DFT results

With DFT (r2SCAN), we obtain for TmPd2Si2 in I4/mmm, no. 139 (remark: metallic, and in good metals electrons carry most of the heat) a bulk/shear modulus ratio of 2.62, a longitudinal sound velocity of 5.02 km s⁻¹, a transverse wave speed cT of 2.52 km s⁻¹, an average speed of sound of 2.83 km s⁻¹, a Debye temperature (ΘD) of 330 K and a κ_min of 0.86 W/mK.
Calculations on C9H16DyNaO9 in P-1, no. 2 with r2SCAN+rVV10 yield a bulk/shear modulus ratio of 1.64, a longitudinal sound velocity of 3.25 km s⁻¹, a transverse wave speed cT of 1.89 km s⁻¹, an average speed of sound of 2.09 km s⁻¹, a Debye temperature (ΘD) of 297 K and a κ_min of 0.89 W/mK.
With DFT (r2SCAN), we obtain for Zr5MoRh4 in P4/mmm, no. 123 (remark: metallic, and in good metals electrons carry most of the heat) a bulk/shear modulus ratio of 3.85, a longitudinal sound velocity of 5.04 km s⁻¹, a transverse wave speed cT of 2.21 km s⁻¹, an average speed of sound of 2.50 km s⁻¹, a Debye temperature (ΘD) of 285 K and a κ_min of 0.77 W/mK.
With r2SCAN+rVV10, we obtain for Y4SnTe2Se in P2/m, no. 10 (remark: metallic, and in good metals electrons carry most of the heat) a bulk/shear modulus ratio of 1.69, a longitudinal sound velocity of 4.47 km s⁻¹, a transverse wave speed cT of 2.57 km s⁻¹, an average speed of sound of 2.86 km s⁻¹, a Debye temperature (ΘD) of 280 K and a κ_min of 0.58 W/mK.
With DFT (r2SCAN), we obtain for Mg3Ir3Zn2B in P-62m (remark: metallic, and in good metals electrons carry most of the heat) a bulk/shear modulus ratio of 1.85, a longitudinal sound velocity of 5.05 km s⁻¹, a transverse wave speed cT of 2.83 km s⁻¹, an average speed of sound of 3.15 km s⁻¹, a Debye temperature (ΘD) of 392 K and a κ_min of 1.0 W/mK.
With r2SCAN+rVV10, we obtain for Bi3Sb in R3m, no. 160 (remark: metallic, and in good metals electrons carry most of the heat) a bulk/shear modulus ratio of 1.92, a longitudinal sound velocity of 2.59 km s⁻¹, a transverse wave speed cT of 1.44 km s⁻¹, an average speed of sound of 1.60 km s⁻¹, a Debye temperature (ΘD) of 147 K and a κ_min of 0.29 W/mK.
With DFT (r2SCAN), we obtain for LaSi3N5 in P212121, no. 19 a bulk/shear modulus ratio of 1.74, a longitudinal sound velocity of 8.30 km s⁻¹, a transverse wave speed cT of 4.73 km s⁻¹, an average speed of sound of 5.26 km s⁻¹, a Debye temperature (ΘD) of 686 K and a κ_min of 1.9 W/mK.
Calculations on La2Ir9B6 in P6/mmm, no. 191 with DFT (r2SCAN) (remark: metallic, and in good metals electrons carry most of the heat) yield a bulk/shear modulus ratio of 1.85, a longitudinal sound velocity of 5.45 km s⁻¹, a transverse wave speed cT of 3.05 km s⁻¹, an average speed of sound of 3.40 km s⁻¹, a Debye temperature (ΘD) of 418 K and a κ_min of 1.1 W/mK.
With r2SCAN+rVV10, we obtain for BaLaS2 in P63/mmc (remark: metallic, and in good metals electrons carry most of the heat) a bulk/shear modulus ratio of 1.81, a longitudinal sound velocity of 4.68 km s⁻¹, a transverse wave speed cT of 2.64 km s⁻¹, an average speed of sound of 2.94 km s⁻¹, a Debye temperature (ΘD) of 287 K and a κ_min of 0.60 W/mK.
Calculations on Zr2As in Pnma with DFT (r2SCAN) (remark: metallic, and in good metals electrons carry most of the heat) yield a bulk/shear modulus ratio of 1.93, a longitudinal sound velocity of 5.53 km s⁻¹, a transverse wave speed cT of 3.06 km s⁻¹, an average speed of sound of 3.41 km s⁻¹, a Debye temperature (ΘD) of 375 K and a κ_min of 0.88 W/mK.
Calculations on NaBS2O8 in P2/c with DFT (r2SCAN) yield a bulk/shear modulus ratio of 1.98, a longitudinal sound velocity of 4.73 km s⁻¹, a transverse wave speed cT of 2.60 km s⁻¹, an average speed of sound of 2.89 km s⁻¹, a Debye temperature (ΘD) of 369 K and a κ_min of 1.0 W/mK.
Calculations on MnZrO3 in R-3 with r2SCAN+U yield a bulk/shear modulus ratio of 2.78, a longitudinal sound velocity of 6.64 km s⁻¹, a transverse wave speed cT of 3.28 km s⁻¹, an average speed of sound of 3.68 km s⁻¹, a Debye temperature (ΘD) of 474 K and a κ_min of 1.4 W/mK.
With DFT (r2SCAN), we obtain for AlV4S8 in F-43m, no. 216 a bulk/shear modulus ratio of 1.66, a longitudinal sound velocity of 6.44 km s⁻¹, a transverse wave speed cT of 3.73 km s⁻¹, an average speed of sound of 4.14 km s⁻¹, a Debye temperature (ΘD) of 474 K and a κ_min of 1.1 W/mK.
With DFT (r2SCAN), we obtain for Hf4In2CP in P-3m1, no. 164 (remark: metallic, and in good metals electrons carry most of the heat) a bulk/shear modulus ratio of 1.56, a longitudinal sound velocity of 4.65 km s⁻¹, a transverse wave speed cT of 2.73 km s⁻¹, an average speed of sound of 3.03 km s⁻¹, a Debye temperature (ΘD) of 337 K and a κ_min of 0.79 W/mK.
Calculations on RuRh2Pt2 in Immm with DFT (r2SCAN) (remark: metallic, and in good metals electrons carry most of the heat) yield a bulk/shear modulus ratio of 2.03, a longitudinal sound velocity of 5.43 km s⁻¹, a transverse wave speed cT of 2.96 km s⁻¹, an average speed of sound of 3.30 km s⁻¹, a Debye temperature (ΘD) of 405 K and a κ_min of 1.1 W/mK.
Calculations on MgCoSn in Pnma with DFT (r2SCAN) (remark: metallic, and in good metals electrons carry most of the heat) yield a bulk/shear modulus ratio of 1.60, a longitudinal sound velocity of 4.66 km s⁻¹, a transverse wave speed cT of 2.72 km s⁻¹, an average speed of sound of 3.02 km s⁻¹, a Debye temperature (ΘD) of 339 K and a κ_min of 0.80 W/mK.
With r2SCAN+rVV10, we obtain for TcC4H6S4 in C2/m, no. 12 a bulk/shear modulus ratio of 2.28, a longitudinal sound velocity of 3.03 km s⁻¹, a transverse wave speed cT of 1.59 km s⁻¹, an average speed of sound of 1.78 km s⁻¹, a Debye temperature (ΘD) of 226 K and a κ_min of 0.63 W/mK.
With DFT (r2SCAN), we obtain for ScCuAl2 in Cmcm (remark: metallic, and in good metals electrons carry most of the heat) a bulk/shear modulus ratio of 1.51, a longitudinal sound velocity of 6.90 km s⁻¹, a transverse wave speed cT of 4.09 km s⁻¹, an average speed of sound of 4.53 km s⁻¹, a Debye temperature (ΘD) of 532 K and a κ_min of 1.3 W/mK.
Calculations on LaIr2GeAs in P4/nmm, no. 129 with DFT (r2SCAN) (remark: metallic, and in good metals electrons carry most of the heat) yield a bulk/shear modulus ratio of 2.36, a longitudinal sound velocity of 4.63 km s⁻¹, a transverse wave speed cT of 2.41 km s⁻¹, an average speed of sound of 2.69 km s⁻¹, a Debye temperature (ΘD) of 302 K and a κ_min of 0.74 W/mK.
Calculations on C10H16MnO9S in P21, no. 4 with r2SCAN+rVV10 yield a bulk/shear modulus ratio of 3.30, a longitudinal sound velocity of 4.00 km s⁻¹, a transverse wave speed cT of 1.86 km s⁻¹, an average speed of sound of 2.09 km s⁻¹, a Debye temperature (ΘD) of 299 K and a κ_min of 0.99 W/mK.
Calculations on La3Pd4Al2 in C2/m, no. 12 with DFT (r2SCAN) (remark: metallic, and in good metals electrons carry most of the heat) yield a bulk/shear modulus ratio of 3.83, a longitudinal sound velocity of 3.94 km s⁻¹, a transverse wave speed cT of 1.74 km s⁻¹, an average speed of sound of 1.96 km s⁻¹, a Debye temperature (ΘD) of 207 K and a κ_min of 0.52 W/mK.
Calculations on C6H4CsNO3 in P21/c with r2SCAN+rVV10 yield a bulk/shear modulus ratio of 3.02, a longitudinal sound velocity of 3.37 km s⁻¹, a transverse wave speed cT of 1.62 km s⁻¹, an average speed of sound of 1.82 km s⁻¹, a Debye temperature (ΘD) of 236 K and a κ_min of 0.70 W/mK.
With DFT (r2SCAN), we obtain for BiTiSbO6 in P312, no. 149 a bulk/shear modulus ratio of 2.24, a longitudinal sound velocity of 5.96 km s⁻¹, a transverse wave speed cT of 3.15 km s⁻¹, an average speed of sound of 3.52 km s⁻¹, a Debye temperature (ΘD) of 445 K and a κ_min of 1.2 W/mK.
Calculations on C16H12Ag2N8 in P-1, no. 2 with r2SCAN+rVV10 yield a bulk/shear modulus ratio of 2.67, a longitudinal sound velocity of 3.41 km s⁻¹, a transverse wave speed cT of 1.70 km s⁻¹, an average speed of sound of 1.91 km s⁻¹, a Debye temperature (ΘD) of 255 K and a κ_min of 0.76 W/mK.